Calculated properties

gas-phase reaction GaMe2(StBu) → GaMe2(SH) + Me2C=CH2 by transition-state theory on CCSD(T)//PBE0-D3(BJ) (remark: not checked against measurements) → log10 of the high-pressure rate constant in s⁻¹ (200 °C) -12.8, log10 of the high-pressure rate constant in s⁻¹ (300 °C) -8.0, log10 of the high-pressure rate constant in s⁻¹ (400 °C) -4.6
the reaction cyclo[CH(O)CH2CH2CHCHCH2CH2CH]* → cyclo[CCH2CH2CH(O)CHCH2CH2CH]* + H* on Rh(211) by r2SCAN+rVV10//rev-vdW-DF2 (remark: not checked against measurements; the slab's lower magnetic state isn't used) → reaction energy (each species adsorbed separately) -0.23 eV
AlN:Ga (66.7 cat%), layered hexagonal structure with the layers fixed flat, stress-free, one quasi-random Ga32Al16N48 cell by LDA → lattice constant a 3.277 Å, lattice constant c 4.486 Å
gaseous Mo(dmae), name: (2-dimethylaminoethoxo)molybdenum by r2SCAN-D4//ωB97X-D3(BJ) (remark: the quartet is spin-contaminated, so the true gap may differ much) → electronic energy of the quartet relative to the sextet 0.78 eV
aluminum nitride, carbon substitutional on nitrogen adjacent to a titanium substitutional on aluminum (C_N–Ti_Al), in its lowest form at each charge by HSE06 (remark: not checked against measurements) → lowest principal value of the elastic dipole (positive if it expands the crystal) (charge +1, Fermi level at the valence band top) 7.4 eV, middle principal value of the elastic dipole (positive if it expands the crystal) (charge +1, Fermi level at the valence band top) 7.7 eV, highest principal value of the elastic dipole (positive if it expands the crystal) (charge +1, Fermi level at the valence band top) 7.7 eV
(111) surface of cubic bixbyite In₂O₃, initially clean, following adsorption of 6.8 HF nm⁻², 1.78 nm² cell by r2SCAN+rVV10 (remark: a rebuilt layer, which a real surface needn't reach; from a provisional projection) → mean H-O ICOHP (added H bonded to 1 O) -9.08 eV, mean H-O bond order ICOBI (added H bonded to 1 O) 0.74
Sr_Hf–V_O complex at the 180° (010) domain wall in orthorhombic Pca2_1 HfO₂, with the tetragonal pattern kept and the polar layers in register, charge 0, defect at (0, 0, 0) and (0.25, -0.25, 0.25) of the non-polar parent's cell, 3-fold O site, one defect per 53 Å² of wall, wall moving with oxygen staying in its cation tetrahedron by LDA on r2SCAN+rVV10 geometries (remark: not checked against measurements; the defect partly reverses its neighbours; the defect changes its form as the wall passes; a layer can be half reversed, so the wall's places are only nominal; an upper bound) → barrier for the wall to step through the defect (easier direction) 0.060 eV, barrier for the wall to step through the defect (harder direction) 1.762 eV, highest overall climb for the wall to pass the defect (easier direction) 0.813 eV, highest overall climb for the wall to pass the defect (harder direction) 1.861 eV
m-hafnium dioxide, phosphorus substitutional on oxygen (P_O), on the O site with 4 Hf neighbours at a mean 2.20 Å, net spin 0 μB at charge +3 and 1 μB at charge +2, in a metastable form at charge +2 by HSE06 (remark: it has rearranged away from the named sites; one charge is never the lowest (negative U); such values missed their lab check) → relaxation energy (charge +3, from the geometry of charge +2) 1.17 eV, Huang Rhys factor (charge +3, from the geometry of charge +2) 39, effective phonon energy (charge +3, along the +3/+2 configuration coordinate) 25 meV, relaxation energy (charge +2, from the geometry of charge +3) 1.02 eV, Huang Rhys factor (charge +2, from the geometry of charge +3) 32, effective phonon energy (charge +2, along the +3/+2 configuration coordinate) 26 meV
the reaction Ir(cyclo[CCH2CH2CHCHCH2CH2CH])* → Ir* + cyclo[CCH2CH2CHCHCH2CH2CH]* on Ir(111) precovered with 3.9 C per nm², 1.03 nm² cell by RPBE//rev-vdW-DF2 (remark: this method puts whole depositions too far uphill; the layer rearranges into a higher form than its reference, and a lower one may exist; the search may have missed a lower arrangement of the layer) → reaction energy (each species adsorbed separately) 2.16 eV
vacuum-separated Hf₀.₅Zr₀.₅O₂ (001) slab containing 8 cation planes and constructed from the non-centrosymmetric orthorhombic structure (space group Pca2_1), polar axis c, Hf and Zr in alternate planes, with 1 × (OH⁻ added on the positive face and H⁺ added on the negative face) per 26 Å² cell by one-shot HSE06 on r2SCAN+rVV10 orbitals and geometries (remark: not checked against measurements) → surface energy (mean of both faces, relative to the crystal and free H2O at 0 K) 1.22 J/m2, energy relative to the bulk monoclinic (P21/c) phase and free H2O at 0 K 318.2 meV per cation, energy of the crystal that it was cut from relative to the bulk monoclinic (P21/c) phase 66.7 meV per cation
adsorbed NH₂ on the (111) surface of nickel, 0.85 nm² cell by RPBE//rev-vdW-DF2 (remark: not checked against measurements) → mean formation energy per adsorbate (9.4 per nm², against NH3(g) and H2(g)) 0.36 eV
IrAl (space group Pm-3m, No. 221), antiphase boundary with (112) as its boundary plane, with a shift of 1/2[11-1], after sliding sideways from the ideal structure by r2SCAN (remark: this method missed its lab check) → fault energy 1131 mJ/m²
the reaction Ru(EtCp)(dmpd)* → Ru(CH3C(CH)CHC(CH2)CH3)(EtCp)* + H* on Ru(0001) precovered with 0.6 (EtCp) per nm², 1.59 nm² cell, dmpd: 2,4-dimethylpentadienyl by RPBE//rev-vdW-DF2 (remark: any barrier to entering the layer is left out) → energy of the transition state relative to the gas-phase reactant 1.98 eV
F-43m 3C-SiC with Al impurities filling 6.25% of the Si sites (N_Al = 3.0×10²¹ cm⁻³), periodic array of neutral dopants, at the undoped r2SCAN lattice, no spin-orbit coupling by TASK on r2SCAN geometries (remark: not checked against measurements) → shift of the valence band edge on doping (aligned at the host's cores) 0.134 eV, spectral weight kept by the valence band edge 93 %, share of the valence band edge on Al 2.8 %, shift of the conduction band edge on doping (aligned at the host's cores) 0.140 eV, spectral weight kept by the conduction band edge 99 %, share of the conduction band edge on Al 3.0 %
silicon (space group Fd-3m, No. 227), ordered alloy formed by replacing 1 out of every 8 Si atoms with Ge, neutral Si7Ge cell of symmetry P-43m, in tension along [111], other stresses relaxed by PBEsol → true tensile stress (at 1% tensile strain) 1.71 GPa, true tensile stress (at 2.5% tensile strain) 4.21 GPa, true tensile stress (at 5% tensile strain) 8.14 GPa, true tensile stress (at 7.5% tensile strain) 11.7 GPa, true tensile stress (at 10% tensile strain) 14.7 GPa, true tensile stress (at 12.5% tensile strain) 17.2 GPa
a-SiO₂ with a surface OH coverage of 4.1 per nm², bis(ethylcyclopentadienyl)ruthenium adsorbed on a full inhibitor layer of butanoic acid (bound by nPrCOOH + OH* → C4H7O2* + H2O; 3.4 per nm²), 1.45 nm² cell by transition-state theory on r2SCAN+rVV10 (remark: not checked against measurements; one patch of a glass that a learned potential made; the slab has a lower form; with estimated vibrations) → Arrhenius activation energy of molecular desorption (250 °C) 0.74 eV, log10 of the prefactor of molecular desorption in s⁻¹ (250 °C) 18.2, log10 of the rate constant of molecular desorption in s⁻¹ (150 °C) 9.4, log10 of the rate constant of molecular desorption in s⁻¹ (250 °C) 11.1, log10 of the rate constant of molecular desorption in s⁻¹ (350 °C) 12.2